{"formula": "Ga4GeS7", "sg": "Pc", "xc": "r²SCAN", "elastic stiffness C46 [GPa]": -0.6}
{"formula": "Mg2CdZn2Se5", "sg": "Imm2", "xc": "r2SCAN+rVV10 and r2SCAN", "elastic stiffness C44 [GPa]": 28.9, "elastic stiffness C55 [GPa]": 28.4, "elastic stiffness C66 [GPa]": 11.3}
{"formula": "Ge2P2S6", "sg": "Pc", "xc": "r2SCAN+rVV10 and r2SCAN", "elastic stiffness C46 [GPa]": -1.5}
{"formula": "BaSnS2", "sg": "Pm", "xc": "r2SCAN+rVV10 and r2SCAN", "elastic stiffness C44 [GPa]": 30.3, "elastic stiffness C55 [GPa]": 17.0, "elastic stiffness C66 [GPa]": 38.2, "elastic stiffness C15 [GPa]": -9.1, "elastic stiffness C25 [GPa]": -0.4, "elastic stiffness C35 [GPa]": -3.7}
{"formula": "BaSn₃S₄", "sg": "Pm, no. 6", "xc": "r2SCAN+rVV10 and r2SCAN", "elastic stiffness C46 [GPa]": -0.6}
{"formula": "RbCd(NO₂)₃", "sg": "R3, no. 146", "xc": "r²SCAN", "elastic stiffness C11 [GPa]": 54.2, "elastic stiffness C12 [GPa]": 27.2, "elastic stiffness C13 [GPa]": 27.5, "elastic stiffness C33 [GPa]": 49.5, "elastic stiffness C44 [GPa]": 19.7, "elastic stiffness C14 [GPa]": 5.1}
{"formula": "Cu2ZnGeTeS3", "sg": "Cm", "xc": "r²SCAN", "elastic stiffness C11 [GPa]": 132, "elastic stiffness C12 [GPa]": 33.6, "elastic stiffness C13 [GPa]": 59.5, "elastic stiffness C22 [GPa]": 118, "elastic stiffness C23 [GPa]": 60.4, "elastic stiffness C33 [GPa]": 102}
{"formula": "Cd₃Te₂Se", "sg": "Cc, no. 9", "xc": "r2SCAN+rVV10 and r2SCAN", "elastic stiffness C44 [GPa]": 12.0, "elastic stiffness C55 [GPa]": 11.9, "elastic stiffness C66 [GPa]": 16.1, "elastic stiffness C15 [GPa]": 5.8, "elastic stiffness C25 [GPa]": -5.7, "elastic stiffness C35 [GPa]": -0.1}
{"formula": "Hg₂GeSe₄", "sg": "I4̄, no. 82", "xc": "r2SCAN+rVV10 and r2SCAN", "elastic stiffness C11 [GPa]": 58.4, "elastic stiffness C12 [GPa]": 38.5, "elastic stiffness C13 [GPa]": 28.7, "elastic stiffness C33 [GPa]": 46.1, "elastic stiffness C44 [GPa]": 21.7, "elastic stiffness C66 [GPa]": 33.0}
{"formula": "Ag₂HgGeTe₃S", "sg": "Cm, no. 8", "xc": "r2SCAN+rVV10 and r2SCAN", "elastic stiffness C44 [GPa]": 17.2, "elastic stiffness C55 [GPa]": 21.3, "elastic stiffness C66 [GPa]": 8.5, "elastic stiffness C15 [GPa]": -3.1, "elastic stiffness C25 [GPa]": -0.4, "elastic stiffness C35 [GPa]": -2.4}
{"formula": "Zn₂NF", "sg": "Pna2₁, no. 33", "xc": "r²SCAN", "elastic stiffness C44 [GPa]": 24.5, "elastic stiffness C55 [GPa]": 26.3, "elastic stiffness C66 [GPa]": 16.9}
{"formula": "ZnGaAlSe₄", "sg": "I4̄, no. 82", "xc": "r²SCAN", "elastic stiffness C11 [GPa]": 70.8, "elastic stiffness C12 [GPa]": 43.7, "elastic stiffness C13 [GPa]": 30.7, "elastic stiffness C33 [GPa]": 67.4, "elastic stiffness C44 [GPa]": 33.8, "elastic stiffness C66 [GPa]": 47.6}
{"formula": "CuCr4VSe8", "sg": "F-43m", "xc": "r2SCAN and HSE06", "elastic stiffness C11 [GPa]": 114, "elastic stiffness C12 [GPa]": 62.3, "elastic stiffness C44 [GPa]": 37.6}
{"formula": "TlSmP₂Se₆", "sg": "P2₁, no. 4", "xc": "r2SCAN+rVV10 and r2SCAN", "elastic stiffness C44 [GPa]": 21.3, "elastic stiffness C55 [GPa]": 14.2, "elastic stiffness C66 [GPa]": 17.7, "elastic stiffness C15 [GPa]": 1.2, "elastic stiffness C25 [GPa]": 2.0, "elastic stiffness C35 [GPa]": 1.9}
{"formula": "Cu₄Ge₃SiO₁₂", "sg": "Pmm2, no. 25", "xc": "r2SCAN+rVV10 and HSE06", "elastic stiffness C44 [GPa]": 26.0, "elastic stiffness C55 [GPa]": 30.2, "elastic stiffness C66 [GPa]": 40.2}
{"formula": "Cd₄TeSe₂S", "sg": "I4̄2m, no. 121", "xc": "r2SCAN+rVV10 and r2SCAN", "elastic stiffness C11 [GPa]": 64.0, "elastic stiffness C12 [GPa]": 47.5, "elastic stiffness C13 [GPa]": 47.8, "elastic stiffness C33 [GPa]": 63.5, "elastic stiffness C44 [GPa]": 22.0, "elastic stiffness C66 [GPa]": 21.2}
{"formula": "CdIn₄P₄Se", "sg": "R3m, no. 160", "xc": "r2SCAN+rVV10 and r2SCAN", "elastic stiffness C11 [GPa]": 113, "elastic stiffness C12 [GPa]": 46.8, "elastic stiffness C13 [GPa]": 40.5, "elastic stiffness C33 [GPa]": 123, "elastic stiffness C44 [GPa]": 24.2, "elastic stiffness C14 [GPa]": -9.7}
{"formula": "CdZnTe₂", "sg": "Cm, no. 8", "xc": "r2SCAN+rVV10 and r2SCAN", "elastic stiffness C46 [GPa]": -1.2}
{"formula": "Sr₂YNi₂AlO₇", "sg": "Ima2, no. 46", "xc": "r2SCAN+U and HSE06", "elastic stiffness C11 [GPa]": 206, "elastic stiffness C12 [GPa]": 67.3, "elastic stiffness C13 [GPa]": 58.9, "elastic stiffness C22 [GPa]": 232, "elastic stiffness C23 [GPa]": 64.6, "elastic stiffness C33 [GPa]": 261}
{"formula": "MgCd₄Te₅", "sg": "R3m, no. 160", "xc": "r2SCAN+rVV10 and r2SCAN", "elastic stiffness C11 [GPa]": 63.6, "elastic stiffness C12 [GPa]": 32.7, "elastic stiffness C13 [GPa]": 28.7, "elastic stiffness C33 [GPa]": 66.7, "elastic stiffness C44 [GPa]": 11.6, "elastic stiffness C14 [GPa]": -5.3}
{"formula": "CaMg₃(CO₃)₄", "sg": "R32, no. 155", "xc": "r²SCAN", "elastic stiffness C11 [GPa]": 231, "elastic stiffness C12 [GPa]": 99.2, "elastic stiffness C13 [GPa]": 60.7, "elastic stiffness C33 [GPa]": 137, "elastic stiffness C44 [GPa]": 38.4, "elastic stiffness C14 [GPa]": 23.4}
{"formula": "Cu₂CrS₄", "sg": "P4̄2m, no. 111", "xc": "r2SCAN+rVV10 and r2SCAN", "elastic stiffness C11 [GPa]": 119, "elastic stiffness C12 [GPa]": 18.2, "elastic stiffness C13 [GPa]": 9.3, "elastic stiffness C33 [GPa]": 34.2, "elastic stiffness C44 [GPa]": 8.3, "elastic stiffness C66 [GPa]": 19.9}
{"formula": "β-Li₃PO₄", "sg": "Pmn2₁, no. 31", "xc": "r²SCAN", "elastic stiffness C44 [GPa]": 40.4, "elastic stiffness C55 [GPa]": 51.2, "elastic stiffness C66 [GPa]": 45.5}
{"formula": "Ag2In2Se3S", "sg": "C2", "xc": "r2SCAN+rVV10 and r2SCAN", "elastic stiffness C46 [GPa]": 0.2}
{"formula": "SrCu2GeSe4", "sg": "Ama2", "xc": "r²SCAN", "elastic stiffness C11 [GPa]": 95.7, "elastic stiffness C12 [GPa]": 31.5, "elastic stiffness C13 [GPa]": 32.8, "elastic stiffness C22 [GPa]": 69.7, "elastic stiffness C23 [GPa]": 18.9, "elastic stiffness C33 [GPa]": 97.0}
{"formula": "Ba₂MgBiSb", "sg": "Cmc2₁, no. 36", "xc": "r2SCAN+rVV10 and r2SCAN", "elastic stiffness C11 [GPa]": 65.3, "elastic stiffness C12 [GPa]": 21.4, "elastic stiffness C13 [GPa]": 22.7, "elastic stiffness C22 [GPa]": 49.8, "elastic stiffness C23 [GPa]": 22.6, "elastic stiffness C33 [GPa]": 36.2}
{"formula": "Al₃CrS₆", "sg": "R3, no. 146", "xc": "r2SCAN and HSE06", "elastic stiffness C11 [GPa]": 173, "elastic stiffness C12 [GPa]": 47.8, "elastic stiffness C13 [GPa]": 35.1, "elastic stiffness C33 [GPa]": 138, "elastic stiffness C44 [GPa]": 40.2, "elastic stiffness C14 [GPa]": 0.3}
{"formula": "defect chalcopyrite HgIn₂Se₄", "xc": "r2SCAN+rVV10 and r2SCAN", "elastic stiffness C16 [GPa]": 0.6}
{"formula": "CaAlSiN₃", "sg": "P2₁, no. 4", "xc": "r²SCAN", "elastic stiffness C46 [GPa]": -8.7}
{"formula": "MgSnN₂", "sg": "Pna2₁, no. 33", "xc": "r²SCAN", "elastic stiffness C44 [GPa]": 65.4, "elastic stiffness C55 [GPa]": 60.8, "elastic stiffness C66 [GPa]": 68.9}
{"formula": "SrTeSe2", "sg": "Pmn21", "xc": "r2SCAN+rVV10 and r2SCAN", "elastic stiffness C44 [GPa]": 9.2, "elastic stiffness C55 [GPa]": 26.0, "elastic stiffness C66 [GPa]": 12.0}
{"formula": "CaLaCrTaO6", "sg": "Pc", "xc": "r2SCAN+U and HSE06", "elastic stiffness C11 [GPa]": 256, "elastic stiffness C12 [GPa]": 123, "elastic stiffness C13 [GPa]": 99.0, "elastic stiffness C22 [GPa]": 258, "elastic stiffness C23 [GPa]": 86.4, "elastic stiffness C33 [GPa]": 127}